DFT results

gas-phase reaction MgF2⁻ → MgF + F⁻ | ωB97M-V//ωB97X-D3(BJ) (remark: not checked against measurements) | fragmentation energy at 0 K: 3.26 eV
the gas-phase dissociation BMe2(OtBu)⁺ → BMe2 + OtBu⁺ (rearranged) | ωB97M-V//ωB97X-D3(BJ) (remark: not checked against measurements) | fragmentation energy at 0 K: 2.50 eV